{"compound": "Ga4HgP4Se", "space_group": "No. 160", "method": "r2SCAN", "mean Bader charge (Hg) [e]": 0.35, "mean Bader charge (Ga) [e]": 0.92, "mean Bader charge (P) [e]": -0.85, "mean Bader charge (Se) [e]": -0.63}
{"compound": "WFeLaCaO6", "space_group": "No. 1", "method": "r2SCAN+U", "mean Bader charge (Ca) [e]": 1.61, "mean Bader charge (La) [e]": 2.15, "mean Bader charge (Fe) [e]": 1.48, "mean Bader charge (W) [e]": 2.81, "mean Bader charge (O) [e]": -1.34}
{"compound": "AgBaSbSe3", "space_group": "No. 15", "method": "r2SCAN+rVV10", "mean Bader charge (Ag) [e]": 0.28, "mean Bader charge (Ba) [e]": 1.47, "mean Bader charge (Sb) [e]": 0.88, "mean Bader charge (Se) [e]": -0.88}
{"compound": "olivine-type CaYGaO4", "space_group": "Pnma", "method": "r2SCAN", "mean Bader charge (Ca) [e]": 1.58, "mean Bader charge (Y) [e]": 2.27, "mean Bader charge (Ga) [e]": 1.86, "mean Bader charge (O) [e]": -1.43}
{"compound": "Rh6FeTi", "space_group": "No. 123", "method": "r2SCAN", "mean Bader charge (Ti) [e]": 1.56, "mean Bader charge (Fe) [e]": 0.78, "mean Bader charge (Rh) [e]": -0.39}
{"compound": "TiV2Al", "space_group": "F-43m", "method": "r2SCAN", "mean Bader charge (Ti) [e]": 0.87, "mean Bader charge (V) [e]": -0.06, "mean Bader charge (Al) [e]": -0.76}
{"compound": "ZrMg5", "space_group": "No. 2", "method": "r2SCAN", "mean Bader charge (Mg) [e]": 0.63, "mean Bader charge (Zr) [e]": -3.06}
{"compound": "Y3Ag4Sn4", "space_group": "Immm", "method": "r2SCAN", "mean Bader charge (Y) [e]": 1.66, "mean Bader charge (Ag) [e]": -0.53, "mean Bader charge (Sn) [e]": -0.72}
{"compound": "Ga16Co7Hf6", "space_group": "No. 225", "method": "r2SCAN", "mean Bader charge (Hf) [e]": 1.38, "mean Bader charge (Co) [e]": -0.63, "mean Bader charge (Ga) [e]": -0.24}
{"compound": "Sn2PO4", "space_group": "No. 5", "method": "r2SCAN+rVV10", "mean Bader charge (Sn) [e]": 1.12, "mean Bader charge (P) [e]": 3.86, "mean Bader charge (O) [e]": -1.52}
{"compound": "C22H28Cd3N2O14P2", "space_group": "No. 2", "method": "r2SCAN+rVV10", "mean Bader charge (N) [e]": -1.10, "mean Bader charge (H) [e]": 0.10, "mean Bader charge (Cd) [e]": 1.42, "mean Bader charge (C) [e]": 0.32, "mean Bader charge (P) [e]": 3.68, "mean Bader charge (O) [e]": -1.37}
{"compound": "PdMgCa", "space_group": "No. 62", "method": "r2SCAN", "mean Bader charge (Ca) [e]": 1.33, "mean Bader charge (Mg) [e]": 1.31, "mean Bader charge (Pd) [e]": -2.64}